r²SCAN with a full core hole run on a-InGaZnO4 cooled at a rate of 3 × 10¹² K/s, O atom (neighbours Ga at 1.90 Å (which has 4 O), Ga at 1.98 Å (5 O), In at 2.20 Å (5 O), In at 2.23 Å (5 O); 2.24 Å from the defect) at an O vacancy (charge +2; the missing O was bonded to 3 In; nearest metals In at 1.9 Å, In at 2.3 Å, In at 2.3 Å, Ga at 3.0 Å and Ga at 3.5 Å), convolved with a 1 eV broadening function, energies calibrated on the observed peak of ZnO (remark: not checked against measurements; a learned potential made the glass) finished: peak cross-section of the O K-edge absorption (1st of 2 peaks) = 1.17 Mb, peak cross-section of the O K-edge absorption (2nd of 2 peaks) = 0.92 Mb